Calculated properties

With r2SCAN, we obtain for vacancy-mediated Rh diffusion in TiB2 (titanium diboride) (P6/mmm, No. 191) (on Ti's site, paired with a vacancy of Ti) (remark: not checked against measurements; activation energies built on it missed their lab check) a migration barrier (within the (001) plane) of 5.41 eV, a upper bound on the migration barrier (in all three dimensions) of 8.89 eV and a top of the highest hop in which the guest moves (above the lowest guest-vacancy pair) of 3.68 eV. With rev-vdW-DF2, we obtain for SiH2C(CH3)(NCH3)2 adsorbed on Ni/Si-terminated NiSi(010) (axes b < a < c) a shortest bond from adsorbate N to surface Si of 1.76 Å, a shortest bond from adsorbate Si to surface Ni of 2.28 Å, a shortest bond from adsorbate H to surface Ni of 1.67 Å, a longest C-N bond length within the adsorbate of 1.49 Å, a C-C bond length within the adsorbate of 1.54 Å and a C-Si bond length within the adsorbate of 1.95 Å. Calculations on a surface Hf atom (bonded to 5 O and H, and to Si of the adsorbate; 0.9 Å below the adsorbate-free surface's top heavy atom) beside intact adsorbed SiHMe3 on bare monoclinic HfO2(001) (coverage 0.95 per nm²) with r2SCAN+rVV10 (remark: the surface is metastable, as it has a lower form; at best metastable, as a reacted form is lower) yield a shortest bond length Hf-O of 1.97 Å, a longest bond length Hf-O of 2.27 Å, a bond length Hf-H of 2.14 Å and a bond length Hf-Si (to the adsorbate) of 3.25 Å. With r2SCAN+rVV10, we obtain for the reaction O-AlMeCl* + H2O2 → O-AlCl(OMe)* + H2O (oxidant's insertion; following O-H* + AlMe2Cl → O-AlMeCl* + CH4; the grafted Al is bonded to one O and two OH of the surface) on (0001) surface of α-Al2O3, hydroxylated with 15.3 bridging OH per nm² (1.37 nm² cell) (remark: a structure isn't fully relaxed) a Al-O distance at the transition state (a bond that the reaction forms) of 1.90 Å, a C-O distance at the transition state (a bond that the reaction forms) of 2.25 Å, a H-O distance at the transition state (a bond that the reaction forms) of 2.01 Å, a Al-C distance at the transition state (a bond that the reaction breaks) of 2.25 Å, a O-O distance at the transition state (a bond that the reaction breaks) of 1.81 Å and a O-H distance at the transition state (a bond that the reaction breaks) of 0.97 Å. With RPBE//r2SCAN+rVV10, we obtain for the reaction HCl(g) → Cl(surface) + 1/2 H2(g) on initially unpassivated cobalt (0001) surface with chlorine adsorbed to an areal density of 6.3 atoms/nm² (0.63 nm² cell) (remark: r2SCAN+rVV10 missed its lab check) a mean reaction energy (from zero up to this coverage) of -0.94 eV. Calculations on the reaction Zn(CH3CN)* + 2 F* → Zn vacancy + ZnF2(CH3CN)(g) at a top Zn atom (originally bonded to 5 F) on ZnF2(110) (1.65 nm² cell) with r2SCAN+rVV10 (remark: not checked against measurements) yield a desorption energy of the etch product of 4.68 eV. With HSE06 ΔSCF on r2SCAN+rVV10 geometries, we obtain for an O atom (bonded to C, and to La of the surface; accepting an H bond from O) of intact adsorbed hexafluoroacetylacetone (enol) on bare (0001)-oriented slab of hexagonal La2O3 (coverage 0.83 per nm²) (remark: its lab check passed, but had no case like this; the substrate's O line converged slowly; a little less sure, as it converged slowly) a core-level O 1s binding-energy shift (relative to the substrate's own line) of 2.80 eV. With r2SCAN, we obtain for a V_O–H complex near the Ge(001)/GeO2 interface (0.4 Å into the amorphous GeO2 from interface 1) (remark: one site in one model; the passivant doesn't stay bonded at the defect; not checked against measurements) a passivation reaction energy (negative if exothermic) exchanging atoms with H2 molecules (Fermi level at mid-gap of Ge) of -0.11 eV.